First-principles data

Compound & Case & Theory & Remark & Result \\
\hline
elementary step CH2CH* + O* → C2H2* + OH* on Ir(100) & - & harmonic transition-state theory on RPBE//rev-vdW-DF2 & - & 200 °C forward rate constant per site at unit coverages, log10(k/s⁻¹) 3.5; 300 °C forward rate constant per site at unit coverages, log10(k/s⁻¹) 5.2; 400 °C forward rate constant per site at unit coverages, log10(k/s⁻¹) 6.4; log10 of the site-normalized backward rate constant in s⁻¹ at unit coverages, 300 °C -1.1 \\
decomposition of surface-bound BH3 to surface-bound BH2 and H on Mo(321) with 7.2 coadsorbed Br atoms per nm² & cell cross-section 1.11 nm^2 & harmonic transition-state theory on rev-vdW-DF2 & this method missed its lab check on clean surfaces' barriers & log10 of the forward rate constant in s⁻¹ at 200 °C 13.0; log10 of the forward rate constant in s⁻¹ at 300 °C 13.1; log10 of the forward rate constant in s⁻¹ at 400 °C 13.1; log10 of the site-normalized backward rate constant in s⁻¹ at unit coverages, 300 °C 8.1 \\
reaction Rh(CH2CHCHCH2)(Cp)* → Rh(CH2CHCCH2)(Cp)* + H* on Rh(111) & - & harmonic transition-state theory on r2SCAN+rVV10//rev-vdW-DF2 & the same calculation in rev-vdW-DF2 missed its lab check on barriers; an adsorbate's ring lies on the surface, and has nearly left its metal; the slab's lower magnetic state isn't used & log10 of the forward rate constant in s⁻¹ at 200 °C 7.5; log10 of the forward rate constant in s⁻¹ at 300 °C 8.3; log10 of the forward rate constant in s⁻¹ at 400 °C 8.9 \\
reaction Ru(hfac)2(CO)2* → Ru(hfac)2(CO)* + CO* on Ru(0001) precovered with 13.2 Al per nm² & 1.59 nm² cell, hfac: hexafluoroacetylacetonate & harmonic transition-state theory on optB88-vdW//rev-vdW-DF2 & the same calculation in rev-vdW-DF2 missed its lab check on clean surfaces' barriers; the surface itself rearranges; an adsorbed state may be short-lived; the search may have missed a lower arrangement of the layer; may be too fast, as any rise to the separated fragments isn't counted & log10 of the forward rate constant in s⁻¹ at 200 °C 9.7; log10 of the forward rate constant in s⁻¹ at 300 °C 10.2; log10 of the forward rate constant in s⁻¹ at 400 °C 10.5 \\
HI* decomposition into H* and I* on the Si-terminated (112) surface of the tetragonal polymorph of MoSi2 precovered with 6.5 I atoms per nm² & cell cross-section 1.24 nm^2 & harmonic transition-state theory on rev-vdW-DF2 & this method missed its lab check on clean surfaces' barriers; the surface itself rearranges; the layer has a lower arrangement that the search missed & log10 of the forward rate constant in s⁻¹ at 200 °C 9.7; log10 of the forward rate constant in s⁻¹ at 300 °C 10.1; log10 of the forward rate constant in s⁻¹ at 400 °C 10.5 \\
CH2CCHCC(ads) → CHCCHCC(ads) + H(ads) on Al-terminated NiAl(100) & - & harmonic transition-state theory on rev-vdW-DF2 & this method missed its lab check on barriers & log10 of the forward rate constant in s⁻¹ at 200 °C 5.6; log10 of the forward rate constant in s⁻¹ at 300 °C 7.0; log10 of the forward rate constant in s⁻¹ at 400 °C 8.0; log10 of the site-normalized backward rate constant in s⁻¹ at unit coverages, 300 °C 2.7 \\
elementary step AlCl3(ads) + CuCl(ads) → AlCl4(ads) + Cu(ads) on θ-CuAl2(101) (Al/Cu termination) & - & harmonic transition-state theory on r2SCAN+rVV10//rev-vdW-DF2 & the same calculation in rev-vdW-DF2 missed its lab check on barriers & 200 °C forward rate constant per site at unit coverages, log10(k/s⁻¹) 4.7; 300 °C forward rate constant per site at unit coverages, log10(k/s⁻¹) 6.0; 400 °C forward rate constant per site at unit coverages, log10(k/s⁻¹) 6.9; log10 of the site-normalized backward rate constant in s⁻¹ at unit coverages, 300 °C 11.2 \\
Ru(CH3)Cl(CO)3(a) → RuCl(CO)3(a) + CH3(a), RuAl(110), Al/Ru termination & - & harmonic transition-state theory on r2SCAN+rVV10//rev-vdW-DF2 & the same calculation in rev-vdW-DF2 missed its lab check on barriers; the slab's lower magnetic state isn't used & log10 of the forward rate constant in s⁻¹ at 200 °C 1.3; log10 of the forward rate constant in s⁻¹ at 300 °C 3.4; log10 of the forward rate constant in s⁻¹ at 400 °C 4.9; log10 of the site-normalized backward rate constant in s⁻¹ at unit coverages, 300 °C 1.7 \\
reaction Ni(dmap)2* → Ni(dmap)* + dmap* on Ni/Si-terminated NiSi(010) (axes b < a < c) & dmap: 1-dimethylamino-2-propoxide & harmonic transition-state theory on optB88-vdW//rev-vdW-DF2 & the same calculation in rev-vdW-DF2 missed its lab check on barriers & log10 of the forward rate constant in s⁻¹ at 200 °C 12.0; log10 of the forward rate constant in s⁻¹ at 300 °C 12.1; log10 of the forward rate constant in s⁻¹ at 400 °C 12.1; log10 of the site-normalized backward rate constant in s⁻¹ at unit coverages, 300 °C -4.1; log10 γ at 300 °C, γ = reaction probability per gas-surface collision 0.0 \\
the reaction cyclo[C(CHCH3)CHCHCHCH]* → cyclo[C(CCH3)CHCHCHCH]* + H* on Co/Si-terminated CoSi2(110) & - & harmonic transition-state theory on rev-vdW-DF2 & this method missed its lab check on barriers & log10 of the forward rate constant in s⁻¹ at 200 °C 3.7; log10 of the forward rate constant in s⁻¹ at 300 °C 5.6; log10 of the forward rate constant in s⁻¹ at 400 °C 6.9; log10 γ at 300 °C, γ = reaction probability per gas-surface collision 0.0 \\